Calculated properties

## Cs<sub>3</sub>BaInSn<sub>3</sub> (#15)
DFT (r2SCAN) results
V/N: 43.8 Å³ per atom

## Na<sub>2</sub>CoAlO<sub>4</sub> (121) surface (#13), spin-unpolarized
DFT (r2SCAN) results
surface energy σ: 1.00 J m-2

## TiWN<sub>3</sub> (#148), spin-unpolarized
DFT (r2SCAN) results
crystal density: 8.50 g/cm^3
cohesive energy E<sub>c</sub>: 6.32 eV/atom
DOS at the Fermi level: 0.509 per eV per atom

## AsSe<sub>2</sub> (#4)
hybrid DFT (HSE06) results
calculated minimum vertical gap between the valence and conduction bands: 1.44 eV

## Nd2Pd3Sb4 (P21/m)
r2SCAN+rVV10 results
V/N: 23.1 Å³ per atom

## CaCoN (#131), double counting: following, bands: pbesol, kelvin: 600
PBEsol+DMFT at 600 K results
percentage of magnetic-ion-derived states at the poorer edge of the DMFT gap E<sub>g</sub>, reported as 0 if E<sub>g</sub> is zero or set by a wide band: 0.00 %

## Y<sub>3</sub>ThSbO<sub>5</sub> (#44)
DFT (r2SCAN) results
V/N: 17.7 Å³ per atom

## Sr<sub>8</sub>Ni<sub>4</sub>O<sub>15</sub> (#115)
DFT (r2SCAN) results
remark: the magnetic order is undecided
total magnetic moment per atom: 0.00 μB/atom